GaP [F$\bar{4}$3m, No. 216], knocked-on phosphorus atom, 4-fold coordinated by Ga, 144 atoms in the cell, 0 K, knock-on direction ≈3° from [$\bar{1}$$\bar{1}$$\bar{1}$] and 3° from an outward bond vector, Ga atom 2.4 Å ahead and 0.1 Å off that line | r²SCAN molecular dynamics | max. PKA displacement (E$_{PKA}$ = 6.91 eV): 1.35 Å | max. PKA displacement (E$_{PKA}$ = 8.29 eV): 1.53 Å | max. PKA displacement (E$_{PKA}$ = 9.95 eV): 1.67 Å | max. PKA displacement (E$_{PKA}$ = 11.9 eV): 1.79 Å